Calculated properties

Calculations on wurtzite cadmium monoxide [P6₃mc, no. 186] ((112̄0) plane strained biaxially by +2%) with PET-OMat-S (machine-learned potential) yield a lowest optical-branch frequency at the BZ center (negative for an imaginary mode) of 55.00 cm-1.

Calculations on BaSrO₂ [Imma, no. 74] (C2/m configuration) with rigid-ion Morse (force field) yield a mean atomic volume of 19 Å3/atom.

With LDA, we obtain for a sheet of Ta3S5Te (+4% biaxial strain in its plane) (remark: doubtful) a workfunction of 5.4 eV.

With SevenNet-0 (machine-learned potential), we obtain for Ta₅NbN₆ [P6̄, no. 174] a K0 of 299 GPa.

With LDA, we obtain for half-Heusler hafnium nickel stannide [F4̄3m, no. 216] a calculated minimum vertical band gap of 1.077 eV.

Calculations on AlN (aluminium nitride) [P6₃/mmc, no. 194] (+0.75% uniaxial strain parallel to [112̄0]) with PET-MAD-S 1.6 (machine-learned potential) yield an E_strained − E_unstrained of 0.809 meV atom⁻¹ and an axial stress under uniaxial loading (tensile positive) of 4.015 GPa.

Calculations on MnPtTe₂ [P3̄m1, no. 164] with PBE yield a formation energy of -0.1 eV/atom.

With vdW-DF2, we obtain for Co3Ag [P-6m2] (remark: doubtful: it includes the strain energy of another functional's geometry) a formation energy of 0.4 eV/atom.

Calculations on ZrNb₂MoN₄ [P3m1, no. 156] with rSCAN yield a density of states within about 0.2 eV of the Fermi energy of 0.310 states/eV per atom.

With PBEsol, we obtain for VNiP [F4̄3m, no. 216] a stiffness matrix element C12 of 159.0 GPa, a stiffness matrix element C44 of 44.41 GPa, a maximum site-projected spin moment of 1.462 Bohr magnetons, a ν_VRH of 0.400, a polycrystalline longitudinal sound velocity of 6.210 km/s and an aggregate shear-wave velocity VS of 2.536 km/s.

Calculations on SnPtS4 [P2/m] with PBE+D3(BJ) yield a formation energy of -0.5 eV/atom.

With PBE, we obtain for MnO₂ (manganese(IV) oxide) [P4₂nm, no. 102] (-0.5% uniaxial strain parallel to [110]) an effective mass of electrons of 1.36 mₑ.

Calculations on Zr2PtAg [P4/mmm] (on the lattice of Zr2PtCu) with RPBE yield a density of states within about 0.2 eV of the Fermi energy of 0.999 states/eV per atom and an average vF of 3.902 10⁵ m/s.

With PBEsol, we obtain for WMo [Cmmm, no. 65] ((001) plane strained biaxially by -3%) (remark: without LO-TO splitting) a highest-frequency Γ mode without LO–TO splitting of 251 cm-1.

With LDA, we obtain for MnBr₂ (manganous bromide) [C2/m, no. 12] (P = 1.5 GPa) a net magnetization of 0.0 μ_B/atom.

Calculations on Hf₃Ti₂Si₃ [P6₃/mcm, no. 193] with PBEsol yield a density of states within about 0.4 eV of the Fermi energy of 0.543 states/eV per atom.